Computed values

| Formula | Case | Functional | Smallest angle subtended at germanium by its chlorine and oxygen neighbours [deg] | Maximum Cl–Ge–O valence angle [deg] | ∠O–Ge–O [deg] |
|---|---|---|---|---|---|
| gaseous GeCl3(O2CH)⁺ | doublet, cation of: trichloro(formato)germane | ωB97X-D3(BJ) | 50 | 121 | 46 |
| gaseous GeCl3(OAc)⁺ | doublet, cation of: (acetato)trichlorogermane | ωB97X-D3(BJ) | 54 | 121 | 46 |